We ran HSE06 on copper at an interstitial site in B4 zinc oxide (defect charge of +1) and found that its d(Cu–Zn) for the 2nd closest Zn atom is 2.40 Å and its bond-stretching force constant between copper and its 2nd closest zinc atom is 4.5 eV/Å².